formula & space group & case & theory & remark & result & expt. \\
\hline
Sb2S3 & C2/m & - & hybrid DFT (HSE06) & - & computed bandgap 1.41 eV & Sb2S3 (orthorhombic, Pnma): band gap = 1.72 eV (298 K, direct) \\
ReTiS$_2$Se$_2$ & P$\bar{6}$m2, hexagonal & - & DFT (LDA) & doubtful: it includes the strain energy of another functional's geometry & formation energy per atom -0.77 eV per atom & - \\
Mo4S3Se5 & P3m1 & +0.8% biaxial strain in the (0001) plane & GFN1-xTB (tight binding) & doubtful: it relaxed to a cell whose proportions differ from the given one's by over 8% & volume per atom 19.6 A^3/atom & - \\
GeSiCSn & R3m, rhombohedral & - & rVV10 & - & N(E) within ~0.2 eV of E$_F$ 0.393 states/eV per atom; mean carrier speed at the Fermi energy 7.677 10⁵ m/s & - \\
full-Heusler Ni$_2$MnSb & - & - & DFT (LDA) & - & computed bandgap 0.00 eV & - \\
NbHf$_5$N$_6$ & C2/m, monoclinic & (001) in-plane biaxial strain of +0.75% & DFT (PBE) & - & N(E) within ~0.4 eV of E$_F$ 0.305 states/eV per atom; elastic strain energy 1.911 meV/atom; avg. in-plane stress (+ = tension) 3.616 GPa & - \\
FeCo & Cmmm, orthorhombic & uniaxial strain ∥ [001]: +2.25%, transverse dimensions constant & rSCAN & - & magnetic moment 2.31 Bohr magnetons per atom & unstrained FeCo (CuZn type, Pm-3m): saturation moment per atom = 2.35 μB (0 K, ordered state) \\
Al$_2$AgCo & P4/mmm, tetragonal & spins antiparallel between neighbouring (100) planes & DFT (PBEsol) & - & magnetic moment 0.00 Bohr magnetons per atom & - \\
VOF3 & Pnc2 & +1.5% biaxial strain in the (100) plane & DFT (PBE) & doubtful & electron effective mass m* 5.55 m_0 & - \\
ordered Ta$_{0.25}$Nb$_{0.75}$P & Cc, monoclinic & Cc site ordering, fraction of unlike pairs = 38% & DFT (r2SCAN) & - & density 7.626 g/cc; average nearest-neighbor distance 2.533 Å; length of lattice vector a 9.429 Å; unit cell dimension b 9.429 Å; c 6.184 Å; angle between the a and c axes of the conventional cell 112.4 deg & - \\
PdPtSi$_2$ & Pmn2$_1$, orthorhombic & uniaxial strain ∥ [100]: -4.5%, transverse dimensions constant & SCAN & - & N(E) within ~0.2 eV of E$_F$ 0.258 states/eV per atom & - \\
InTlI$_2$ & P4/mmm, tetragonal & - & hybrid DFT (HSE06) & - & computed direct band gap 1.891 eV & - \\
ordered Sc$_{0.5}$In$_{0.5}$N & P4/mmm, tetragonal & - & DFT (PBEsol) & - & single-crystal elastic constant C33 310.6 GPa; single-crystal elastic constant C44 129.1 GPa & - \\
Sn2S3Te & P3m1 & +2.4% biaxial strain in the (0001) plane & PBE+D3(BJ) & - & N(E) within ~0.4 eV of E$_F$ 0.244 states/eV per atom; elastic strain energy 9.373 meV/atom; avg. in-plane stress (+ = tension) 2.562 GPa & - \\
SnC (tin monocarbide) & P6$_3$mc, hexagonal & - & PET-OMAD-S (machine-learned potential) & without LO-TO splitting & highest phonon wavenumber at q = 0 (without LO–TO splitting) 642 1/cm & - \\
CoW$_7$ & Im$\bar{3}$m, cubic & - & DFT (PBEsol) & - & volume per atom 15.2 A^3/atom & - \\
ordered Ba$_{0.5}$Sr$_{0.5}$Hf$_{0.5}$Ti$_{0.5}$O$_3$ & P4$_2$/mmc, tetragonal & with the lattice vectors of BaSrHfZrO$_6$ & DFT (PBEsol) & - & computed bandgap 2.21 eV & - \\
AlFe$_2$La$_3$O$_9$ & Cmmm, orthorhombic & - & DFT (r2SCAN) & - & magnetic moment 0.53 Bohr magnetons per atom & - \\
MgSc$_2$O$_4$ & R3m, rhombohedral & - & rigid-ion Morse (force field) & - & compression modulus 162 GPa & - \\
W2MoN3 & Amm2 & -3% biaxial strain in the (010) plane & MACE-MPA-0 (machine-learned potential) & - & volume per atom 9.5 A^3/atom & - \\
CaHfRu4Ge4 & C2/m & - & MS2 & - & N(E) within ~0.2 eV of E$_F$ 0.489 states/eV per atom & - \\
GeSiO4 & Cmmm & +3% uniaxial strain along [010], other dimensions held & DFT (LDA) & - & elastic strain energy 11.69 meV/atom; uniaxial stress (tension positive) 14.90 GPa & - \\
TaBiPb$_2$O$_6$ & Fm$\bar{3}$m, cubic & - & DFT (PBE) & - & density 9.405 g/cc; average nearest-neighbor distance 2.234 Å; length of lattice vector a 8.599 Å; mean bond length between the Bi site and its 6 nearest neighbours 2.307 Å & - \\
SnSi$_2$O$_6$ & C2, monoclinic & (100) in-plane biaxial strain of +1.2% & DFT (LDA) & - & computed bandgap 3.24 eV & - \\
Al$_3$Ga$_2$InN$_6$ & Cm, monoclinic & - & DFT (PBEsol) & - & density 5.036 g/cc; average nearest-neighbor distance 1.916 Å; length of lattice vector a 10.59 Å; unit cell dimension b 3.189 Å; c 9.039 Å; angle between the a and c axes of the conventional cell 115.1 deg & - \\
Al$_4$Ga$_3$As$_7$ & R3m, rhombohedral & R3m site ordering, fraction of unlike pairs = 14% & PBE+D3(BJ) & doubtful: it includes the strain energy of another functional's geometry & relative energy vs. the R3m ordering with 29% heteroatomic pairs -0.832 meV/atom & - \\
Li3In & Fm-3m & - & DFT (PBE) & - & single-crystal elastic constant C44 26.58 GPa; ν$_H$ 0.256 & - \\
SnO (tin(II) oxide) & Pmn2$_1$, orthorhombic & - & SevenNet-0 (machine-learned potential) & doubtful: it includes the strain energy of another functional's geometry & relative total energy (Cmc21 phase taken as zero) -35.00 meV/atom & - \\
ordered In$_{0.5}$Ga$_{1.5}$BN$_3$ & P3m1, trigonal & - & HSE06@PBE & - & computed bandgap 2.05 eV & - \\
ordered SrHf$_{0.5}$Ti$_{0.5}$O$_3$ & P4/mmm, tetragonal & (001) in-plane biaxial strain of +1% & PET-OMAD-S (machine-learned potential) & - & elastic strain energy 2.926 meV/atom; avg. in-plane stress (+ = tension) 3.610 GPa & - \\
SnAg$_2$Br$_6$ & Fm$\bar{3}$m, cubic & - & DFT (PBE) & - & volume per atom 31.9 A^3/atom & - \\
Ti$_2$C (dititanium carbide) & Fd$\bar{3}$m, cubic & (001) in-plane biaxial strain of +0.5% & DFT (LDA) & - & N(E) within ~0.4 eV of E$_F$ 0.529 states/eV per atom & - \\